Mg2HgS3 (No. 43)
functional: DFT (r2SCAN)
phonon free energy F_ph(50 K): 39 meV atom⁻¹
phonon free energy F_ph(100 K): 35 meV atom⁻¹
phonon free energy F_ph(200 K): 17 meV atom⁻¹
phonon free energy F_ph(298 K): -11 meV atom⁻¹
phonon free energy F_ph(600 K): -137 meV atom⁻¹
phonon free energy F_ph(1000 K): -363 meV atom⁻¹

Dy3S2Cl5 (No. 62), T = 300 K
functional: DFT (r2SCAN)
lattice thermal conductivity along the a axis: 1.3 W/mK
phonon thermal conductivity along b: 0.66 W/mK
lattice thermal conductivity along [001]: 0.99 W/mK

LaMgPt4 (No. 216)
functional: DFT (r2SCAN)
SC gap: 0.098 meV
London penetration depth λ_L: 56 nm
coherence length: 810 nm
electronic heat capacity coefficient renormalised by electron-phonon coupling: 8.6 mJ/(K² mol of formula units)
total DOS at the Fermi level (both spins): 0.40 per eV per atom
Drude plasma frequency: 4.4 eV

tetragonal double perovskite barium holmium tantalate, n-type carriers
functional: r2SCAN with spin–orbit coupling
maximum power factor divided by relaxation time at 300 K with a Seebeck coefficient magnitude of at least 100 μV/K: 19 ×10¹⁰ W/(m K² s)